We ran RPBE on Cu diffusion along the Σ5 (001) twist GB in fcc Rh (remark: the same calculation in r2SCAN missed its lab check; may depend on the cell's width) and found that its energy of the Cu interstitial or interstitialcy above the most stable state of Cu there is 1.13 eV.